When a vacuum-separated HfO2 (-111) slab containing 6 cation layers and constructed from the monoclinic structure (space group P21/c) (adsorbate-free, 2 Lu substituted for Hf and 1 O removed per 44 Å² cell, Lu at surface cation sites) is calculated with r2SCAN+rVV10 (remark: this method missed its lab check), the segregation energy from the film's middle (negative if favorable) is -0.997 eV per Lu.